the reaction SiFN(CH3)2* → SiN(CH3)2* + F* on Si-terminated TaSi2(10-12) by harmonic transition-state theory on optB88-vdW//rev-vdW-DF2 (remark: the same calculation in rev-vdW-DF2 missed its lab check on barriers) → log10 k_fwd (s⁻¹) at 200 °C 4.2, log10 k_fwd (s⁻¹) at 300 °C 5.9, log10 k_fwd (s⁻¹) at 400 °C 7.1, log10 of the backward rate constant in site⁻¹ s⁻¹ at 300 °C and unit coverages 6.0
the reaction PH* → H* + P* on Ru(0001) by harmonic transition-state theory on optB88-vdW//rev-vdW-DF2 (remark: the same calculation in rev-vdW-DF2 missed its lab check on barriers) → log10 k_fwd (s⁻¹) at 200 °C 12.4, log10 k_fwd (s⁻¹) at 300 °C 12.6, log10 k_fwd (s⁻¹) at 400 °C 12.7, log10 of the backward rate constant in site⁻¹ s⁻¹ at 300 °C and unit coverages 7.4
dissociation of adsorbed Hacac into adsorbed acac and H on Rh(211), Hacac: acetylacetone (enol), acac: acetylacetonate by harmonic transition-state theory on r2SCAN+rVV10//rev-vdW-DF2 (remark: the same calculation in rev-vdW-DF2 missed its lab check on barriers; the slab's lower magnetic state isn't used) → log10 k_fwd (s⁻¹) at 200 °C 7.0, log10 k_fwd (s⁻¹) at 300 °C 8.1, log10 k_fwd (s⁻¹) at 400 °C 8.9, log10 of the backward rate constant in site⁻¹ s⁻¹ at 300 °C and unit coverages 3.6, log10 γ at 300 °C, γ = reaction probability per gas-surface collision 0.0
Mo(110): cyclo[C(CH2CH3)CH2CH2CH2CH2CH2]* → cyclo[C(CH2CH3)CH2CH2CH2CH2CH]* + H* by harmonic transition-state theory on r2SCAN+rVV10//rev-vdW-DF2 (remark: the same calculation in rev-vdW-DF2 missed its lab check on barriers) → log10 k_fwd (s⁻¹) at 200 °C 12.0, log10 k_fwd (s⁻¹) at 300 °C 12.3, log10 k_fwd (s⁻¹) at 400 °C 12.5, log10 of the backward rate constant in site⁻¹ s⁻¹ at 300 °C and unit coverages 3.9